Simulation summary

crystal & symmetry & system & experimental value & theory & remark & surface energy per unit area [J m⁻²] \\
\hline
Cr3Pd2 & I4/mmm, no. 139 & (110) surface plane, film thickness 5.9 Å & - & DFT (LDA) & doubtful: it includes the strain energy of another functional's geometry & 3.28 \\
NiCu5Al4 & Cm, no. 8 & (010) surface plane, film thickness 8.1 Å & - & DFT-PBEsol & - & 1.60 \\
ScIrO4 & P21/c, no. 14 & (010) surface plane, film thickness 7.6 Å & - & optB86b-vdW & doubtful: it includes the strain energy of another functional's geometry & 1.77 \\
NbPtPd4 & Cmmm, no. 65 & (100) surface plane, film thickness 7.8 Å & - & PET-OMat-S (machine-learned potential) & - & 1.86 \\
Ti3Co5Al2 & P4/mmm & (101) surface, 11.4 Å film & - & SevenNet-0 (machine-learned potential) & - & 2.12 \\
K2HgTe2 & C2/m, no. 12 & (010) surface plane, film thickness 10.6 Å & - & DFT-PBEsol & - & 0.13 \\
Sc3Ga & Pm-3m, no. 221 & (311) surface plane, film thickness 7.8 Å & - & WC & doubtful: it includes the strain energy of another functional's geometry & 1.55 \\
MgSc2B6 & P6/mmm, no. 191 & (10-10) surface plane, film thickness 9.3 Å & - & mBEEF & doubtful: it includes the strain energy of another functional's geometry & 2.87 \\
Hf3CoGa3 & C2/m, no. 12 & (001) surface plane, film thickness 12.4 Å & - & DFT (r2SCAN) & - & 2.11 \\
Ba5Bi2O2 & C2/m, no. 12 & (010) surface plane, film thickness 11.1 Å & - & r2SCAN+D3(BJ)-ATM & - & 0.54 \\
Ba2Ca2SbBiS & I4mm, no. 107 & (100) surface plane, film thickness 5.2 Å & - & DFT-PBEsol & - & 0.48 \\
AuGaSe2 & I-42m & (101) surface, 10.3 Å film & - & DFT (r2SCAN) & - & 0.27 \\
Co7Ga3 & C2/m, no. 12 & (100) surface plane, film thickness 11.3 Å & - & hybrid DFT (HSE06) & doubtful: it includes the strain energy of another functional's geometry & 2.11 \\
Cu3Au-type Mn3Sb & - & (111) surface plane, film thickness 4.3 Å & - & DFT (LDA) & doubtful: it includes the strain energy of another functional's geometry & 1.29 \\
CoPt3 & R-3m, no. 166 & (10-10) surface plane, film thickness 7.8 Å & - & MACE-MPA-0 (machine-learned potential) & - & 1.97 \\
Mg4SeTe3 & R3m, no. 160 & (11-20) surface plane, film thickness 6.7 Å & - & PET-MAD-S 1.6 (machine-learned potential) & - & 0.42 \\
LaIr2Ga2 & P4/nmm, no. 129 & (100) surface plane, film thickness 6.4 Å & - & DFT-PBEsol & - & 1.55 \\
Na3GaI4 & I4/mmm & (100) surface, 6.4 Å film & - & HSE12 & doubtful: it includes the strain energy of another functional's geometry & 0.08 \\
YCu4 & I4/mmm, no. 139 & (001) surface plane, film thickness 8.9 Å & - & optB86b-vdW & doubtful: it includes the strain energy of another functional's geometry & 1.39 \\
La3N2S & P-3m1, no. 164 & (11-20) surface plane, film thickness 9.5 Å & - & optB88-vdW & doubtful: it includes the strain energy of another functional's geometry & 1.39 \\
rock-salt GaP & - & (001) surface plane, film thickness 12.7 Å & GaP (zinc-blende, F-43m): surface energy = 1.9 J/m² ((110) face) & PBEsol+D3(BJ) & doubtful: it includes the strain energy of another functional's geometry & 0.93 \\
Ti4CO & I41md & (110) surface, 4.9 Å film & - & SevenNet-0 (machine-learned potential) & - & 1.85 \\
Ta5Mo & P4/mmm, no. 123 & (110) surface plane, film thickness 4.6 Å & - & PET-OMat-S (machine-learned potential) & - & 2.34 \\
TlBr & P63/mmc, no. 194 & (10-10) surface plane, film thickness 11.6 Å & - & r2SCAN+rVV10+SOC & - & 0.21 \\
Sr5Se4Te & I4/m, no. 87 & (001) surface plane, film thickness 9.4 Å & - & hybrid DFT (HSE06) & - & 0.34 \\
Hf6In2S & Fm-3m & (111) surface, 21.0 Å film & - & HISS & doubtful: it includes the strain energy of another functional's geometry & 2.15 \\
TaRuAu & I4mm, no. 107 & (110) surface plane, film thickness 11.7 Å & - & MACE-MPA-0 (machine-learned potential) & - & 1.70 \\
rutile IrO2 & - & (101) surface plane, film thickness 7.7 Å & - & DFT (LDA) & doubtful: it includes the strain energy of another functional's geometry & 2.23 \\
Sr2Cu2CoO2S2 & I4/mmm, no. 139 & (100) surface plane, film thickness 7.6 Å & - & hybrid DFT (HSE06) & doubtful: it includes the strain energy of another functional's geometry & 0.65 \\
RhCu2In & I-4m2 & (100) surface, 7.8 Å film & - & GAM & doubtful: it includes the strain energy of another functional's geometry & 1.41 \\
SrZnGa & Imm2, no. 44 & (100) surface plane, film thickness 6.9 Å & - & PET-OMat-S (machine-learned potential) & - & 0.66 \\
Ga2Al5N7 & C2/m, no. 12 & (001) surface plane, film thickness 12.8 Å & - & DFT (r2SCAN) & - & 1.69 \\